DFT results

At the ωB97X-D3(BJ) level, gaseous Mn(NH2)(CO)3 (name: amidotricarbonylmanganese) shows a Hirshfeld charge of the manganese atom of 0.16 e, a stockholder (Hirshfeld) charge on the amido ligand of -0.10 e, a lowest carbonyl ligand Hirshfeld charge q(CO) of -0.03 e and a most positive Hirshfeld fragment charge of any coordinated CO of 0.00 e.